At the PBE level, the (100) surface of Ag2As2Ba (I4/mmm, no. 139) (9.0 Å thick) (remark: doubtful: it includes the strain energy of another functional's geometry) shows a surface energy of 0.8 J/m².
According to PBE, the (110) surface of B1 yttrium nitride (5.2 Å thick) has a surface energy of 2.5 J/m².
At the PBEsol level, the (11-20) surface of β-NaS (P63/mmc) (8.9 Å film) shows a surface energy of 0.4 J/m².
According to RPBE, the (100) surface of GeO4Ti (Cmmm, no. 65) (9.6 Å thick) (remark: doubtful: it includes the strain energy of another functional's geometry) has a surface energy of 0.4 J/m².
At the PET-OMat-S (machine-learned potential) level, the (001) surface of orthorhombic NiSiTi (3.5 Å thick) shows a surface energy of 2.2 J/m².
According to SevenNet-0 (machine-learned potential), the (100) surface of HfO2 (P42/nmc) (3.6 Å film) has a surface energy of 0.9 J/m².
At the WC level, the (110) surface of B2 MnNi (Pm-3m, no. 221) (4.1 Å thick) (remark: doubtful: it includes the strain energy of another functional's geometry) shows a surface energy of 2.3 J/m².
At the LAK level, the (100) surface of ordered In0.5Al0.5N (Pna21, no. 33) (8.6 Å thick) (remark: doubtful: it includes the strain energy of another functional's geometry) shows a surface energy of 1.8 J/m².
At the PBEsol level, the (100) surface of AsSiTa (P4/nmm, no. 129) (8.7 Å thick) shows a surface energy of 2.1 J/m².
According to PET-MAD-S 1.6 (machine-learned potential), the (11-20) surface of AlGaNP (R3m, no. 160) (10.3 Å thick) has a surface energy of 0.4 J/m².
At the PET-MAD-S 1.6 (machine-learned potential) level, the (110) surface of gallium arsenide (GaAs) (6.1 Å thick) shows a surface energy of 0.7 J/m². Experimentally, the (110) surface of GaAs (F-43m) has a surface energy of 0.76 J/m² (single crystal, (110) face, double cantilever beam).
According to PBE, the (100) surface of La2Na2OSb2 (Imm2, no. 44) (9.4 Å thick) has a surface energy of 0.5 J/m².
At the PBEsol level, the (11-20) surface of C2GePb3 (P3m1, no. 156) (6.0 Å thick) (remark: doubtful: it includes the strain energy of another functional's geometry) shows a surface energy of -0.1 J/m².
According to PET-OMAD-S (machine-learned potential), the (11-20) surface of AsIn2N (R3m, no. 160) (5.8 Å thick) has a surface energy of 0.5 J/m².
At the PBE level, the (11-20) surface of wurtzite AlN (P63mc) (9.4 Å film) shows a surface energy of 2.2 J/m².
According to AM05, the (100) surface of AgAuPdSn (Pmn21, no. 31) (4.7 Å thick) (remark: doubtful: it includes the strain energy of another functional's geometry) has a surface energy of 1.0 J/m².
At the rSCAN level, the (100) surface of tetragonal BaCu2S2 (3.9 Å thick) (remark: doubtful: it includes the strain energy of another functional's geometry) shows a surface energy of 0.6 J/m².
At the PBEsol level, the (010) surface of AlInN3Sc (Imm2, no. 44) (4.5 Å thick) shows a surface energy of 1.0 J/m².
At the r2SCAN level, the (100) surface of RhRu (C2, no. 5) (12.6 Å thick) (remark: doubtful: it includes the strain energy of another functional's geometry) shows a surface energy of 2.9 J/m².
At the MACE-MPA-0+D3(BJ) (machine-learned potential) level, the (010) surface of β-NaFeO2-type lithium indium selenide (4.3 Å thick) shows a surface energy of 0.5 J/m².
According to PBE, the (100) surface of CoGa3 (P42/mnm, no. 136) (12.5 Å thick) has a surface energy of 1.5 J/m².
At the PBEsol level, the (100) surface of strontium chloride (SrCl2) (Pnnm, no. 58) (6.6 Å thick) shows a surface energy of 0.3 J/m².
According to LDA, the (100) surface of LaLuO3 (Pnma) (5.9 Å film) has a surface energy of 1.3 J/m².
At the PBEsol level, the (101) surface of As2Ni2Sr (I4/mmm, no. 139) (11.4 Å thick) shows a surface energy of 0.9 J/m².